compound	symmetry	theory	result
Ag3LaPd2	P6/mmm	r²SCAN	mass density 9.413 g/cc; average nearest-neighbor distance 2.821 Å; unit-cell parameter a 5.457 Å; c 4.621 Å; mean bond length between the Pd site and its 12 nearest neighbours 2.973 Å
As2BaSb2Sr3Zn2	Pm	HSE06	mass density 4.735 g/cc; average nearest-neighbor distance 2.716 Å; unit-cell parameter a 7.778 Å; b 4.514 Å; c 9.628 Å; interaxial angle β in the conventional cell 106.5 deg